A neutral Ag-site vacancy (site 2 of 2) in Ag₃Ni₃TeO₈ (space group C2/m) (30-atom simulation cell) was studied in r²SCAN, where its electronic density of states near the Fermi level (within about 0.4 eV) equals 0.167 states/eV per atom, its net magnetic moment of the simulation cell (spin only) equals 9 Bohr magnetons and its largest atomic spin magnetic moment equals 1.603 Bohr magnetons.

Within r2SCAN+rVV10, TiCo₄Ge₆ (space group I-42m) is found to have an electronic density of states near the Fermi level (within about 0.4 eV) of 0.529 states/eV per atom.

A Pb dopant on a Mo site in Zr₆MoAg (space group C2/m) (site fraction 1/4) was studied in r²SCAN, where its electronic density of states near the Fermi level (within about 0.4 eV) equals 1.006 states/eV per atom.

Within r²SCAN, Sc₂Mn₃Al (space group R-3m) is found to have an electronic density of states near the Fermi level (within about 0.4 eV) of 0.847 states/eV per atom.

Within HISS, a neutral In vacancy in Mg3Au2In (space group Pmc21) (24-atom cell) is found to have an electronic density of states near the Fermi level (within about 0.4 eV) of 0.279 states/eV per atom.

A neutral Mg-site vacancy (site 1 of 2) in Mg₂HfZrRh₄ (space group P4/mmm) (32-atom simulation cell) was studied in HSEsol, where its electronic density of states near the Fermi level (within about 0.4 eV) equals 0.215 states/eV per atom.

Within r2SCAN+rVV10, an Au dopant on a Pd site (site 3 of 3) in Sr₂Pd₄Sn₃As (space group P-4m2) (site fraction 1/16) is found to have an electronic density of states near the Fermi level (within about 0.4 eV) of 0.450 states/eV per atom.

Within PBEsol, a neutral Y vacancy in Mg2Y2Cu (space group C2/c) (30-atom cell) is found to have an electronic density of states near the Fermi level (within about 0.4 eV) of 0.861 states/eV per atom.

Within r2SCAN+SOC, MgYAg₂ (space group P4/mmm) is found to have an electronic density of states near the Fermi level (within about 0.4 eV) of 0.544 states/eV per atom.

A Rh dopant on a Ti site in 1T-TiS₂ (site fraction 1/9) was studied in rVV10, where its electronic density of states near the Fermi level (within about 0.4 eV) equals 0.267 states/eV per atom.

A neutral Mo-on-vanadium antisite defect (next to 2 S and 4 Se) in MoVS₃Se (space group Pmm2) (24-atom simulation cell) was studied in LDA, where its electronic density of states near the Fermi level (within about 0.4 eV) equals 0.494 states/eV per atom.

BaMoW₂Se₃ (space group P2₁/m) was studied in vdW-DF-cx, where its electronic density of states near the Fermi level (within about 0.4 eV) equals 0.426 states/eV per atom.

Ni₇PdAu₆Al₂ (space group C2) was studied in PBEsol (remark: doubtful: the average over energy may be far from the value at the Fermi level itself, and can even change the other way), where its electronic density of states near the Fermi level (within about 0.4 eV) equals 0.809 states/eV per atom.

Ti₆BP₂ (space group P-62m) was studied in PBEsol, where its electronic density of states near the Fermi level (within about 0.4 eV) equals 0.476 states/eV per atom.

Within rMS-RPBEl, Ir substituting for Co (site 1 of 2) in Ti6Co7Al16 (space group Fm-3m) (1 in 7) is found to have an electronic density of states near the Fermi level (within about 0.4 eV) of 0.721 states/eV per atom.

Within PBEsol, WMn₂ (space group Fd-3m) is found to have an electronic density of states near the Fermi level (within about 0.4 eV) of 1.269 states/eV per atom.